First-principles data

beta-Ga2O3 in C2/m, interstitial N, charge +2, spin 1/2, about C1 symmetry, nucleus: Ga with 4 O at 1.83 to 1.89 Å, 2.86 Å from the atom with the most spin by PBEsol on HSE06 geometries (remark: the isotropic part lacks core polarization) → isotropic ⁶⁹Ga hyperfine coupling a -4.67 MHz, axial ⁶⁹Ga hyperfine coupling b (A∥ = a + 2b) 1.18 MHz
wurtzite gallium nitride, interstitial O, charge -1, spin 1/2, about Cs symmetry, nucleus: Ga with 4 N at 1.94 to 2.01 Å and 1 O at 2.11 Å, 1.94 Å from the atom with the most spin, mean of 2 alike by r2SCAN on HSE06 geometries (remark: this charge is never the stable one; the isotropic part lacks core polarization; in a test radical the isotropic part was over 25% off the all-electron value) → isotropic ⁶⁹Ga hyperfine coupling a -53.3 MHz, axial ⁶⁹Ga hyperfine coupling b (A∥ = a + 2b) 2.04 MHz